First-principles data

bare TiN(100) slab, tricarbonyl(1,3-cyclohexadiene)ruthenium adsorbed on a full inhibitor layer of 3-hexyne (bound by hexyne → C6H9* + ½ H2; 2.8 per nm²), slab cell with a surface area of 1.78 nm²; rev-vdW-DF2//r²SCAN+rVV10 (remark: not checked against measurements); ΔE_ads for the molecularly adsorbed state (negative = stable) -0.36 eV
amorphous HfO2 with 6.7 OH per nm², trimethylindium adsorbed on a full inhibitor layer of (dimethylamino)trimethylsilane (bound by SiMe3(NMe2) + H* → SiC3H9* + C2H7N; 2.5 per nm²), 1.19 nm² cell; ωB97M-V//r²SCAN+rVV10 (remark: not checked against measurements; one patch of a glass that a learned potential made); ΔE_ads for the molecularly adsorbed state (negative = stable) -0.89 eV